gaseous InI, name: indium monoiodide
functional: binary-encounter-Bethe (BEB) theory on G0W0 levels//ωB97X-D3(BJ)
remark: not checked against measurements
electron-impact ionization rate coefficient (Maxwellian electrons, kT = 2 eV): 9.1e-16 m³/s
electron-impact ionization rate coefficient (Maxwellian electrons, kT = 3 eV): 5.6e-15 m³/s
electron-impact ionization rate coefficient (Maxwellian electrons, kT = 5 eV): 2.7e-14 m³/s
electron-impact ionization rate coefficient (Maxwellian electrons, kT = 10 eV): 1e-13 m³/s

wurtzite AlN (space group P63mc), Hf on Al's site next to interstitial H, in its lowest form at each charge
functional: HSE06
remark: a charge isn't stable at this strain; not checked against measurements
change in formation energy at +2% biaxial strain in the (001) plane (charge -1, Fermi level at the valence band top): -646 meV

polar orthorhombic HfO2 (space group 29) with cation-site Sr at 6.25% and compensating O vacancies on 3.12% of the O sublattice, in-plane lattice fixed to the polar phase's (001) plane at -2% biaxial strain, most stable orientation of this phase, one Hf30Sr2O62 special quasirandom structure
functional: r²SCAN+rVV10
volume per cation site: 33.48 Å³
mean in-plane stress (positive if tensile): -1.3 GPa

EtSH adsorbed on fluorinated anatase TiO2(001), with 4.7 terminal F per nm², molecular adsorbate, areal density 0.78 nm⁻²
functional: r²SCAN+rVV10
remark: the real surface's reconstruction is left out
net Bader charge on the adsorbate: 0.19 e
vacuum level shift on adsorption: -0.89 eV